Calculated properties

Calculations on Os$_{3}$CuAl$_{6}$ (P4/mmm) (compare: mixture) with RPBE against the same mixture relaxed again yield an energy above the competing-phase mixture (RPBE) of 23 meV/atom.
With RPBE against the same mixture relaxed again, we obtain for calcite-type AlBO$_{3}$ (R-3c) (compare: mixture) an energy above the competing-phase mixture (RPBE) of 61 meV/atom.
With RPBE against the same mixture relaxed again, we obtain for TaNbOs$_{8}$ (C2) (compare: mixture) an energy above the competing-phase mixture (RPBE) of 5 meV/atom.
Calculations on MoB$_{2}$O$_{6}$ (P1) (compare: mixture) with RPBE against the same mixture relaxed again yield an energy above the competing-phase mixture (RPBE) of 9 meV/atom.
With RPBE against the same mixture relaxed again, we obtain for Ta$_{2}$NiH$_{3}$ (Cc) (compare: mixture) an energy above the competing-phase mixture (RPBE) of 24 meV/atom.
Calculations on Sc$_{2}$Fe$_{3}$Si$_{3}$ (P4/nmm) (compare: mixture) with RPBE against the same mixture relaxed again yield an energy above the competing-phase mixture (RPBE) of 48 meV/atom.
Calculations on Li$_{3}$WO$_{4}$(OH) (P-1) (compare: mixture) with RPBE against the same mixture relaxed again yield an energy above the competing-phase mixture (RPBE) of 52 meV/atom.
Calculations on YPt$_{7}$Al$_{4}$ (I4/mmm) (compare: mixture) with RPBE against the same mixture relaxed again yield an energy above the competing-phase mixture (RPBE) of 42 meV/atom.